Na1 S2 Tl1 [Pna21, #33] | r2SCANh | computed direct gap Eg^dir: 2.09 eV | bandgap calculated with spin–orbit coupling (SOC): 2.08 eV | density: 4.30 g/cm³ | ΔE vs. competing phases: -13 meV per atom